{"formula": "amorphous HfO2 with 2 Cl substituted for each O at 2.5 per nm², from the bare surface", "case": "recoil ejection of HfCl4 from the surface, single trajectory, E_recoil = 12.88 eV, HfCl4 with its bridging ligands kicked collectively along the outward normal, 2 Hf–O + 4 Cl–Hf bonds to the surface, Hf depth 2.38 Å below the top atom, cell area 1.19 nm², 0 K", "xc": "r²SCAN molecular dynamics", "remark": "may be off, as the trajectory didn't conserve energy well; a learned potential made the glass", "ΔE_pot at 287.03 fs [eV]": 8.89}